With TPSS, we obtain for ordered Cs₂Na₁.₅Li₀.₅SiO₄ (P1) (remark: doubtful: it includes the strain energy of another functional's geometry) an energy relative to the composition-weighted average of Cs₂Li₂SiO₄ and Cs₂Na₂SiO₄ in their P1̄ forms of 7.758 meV atom⁻¹.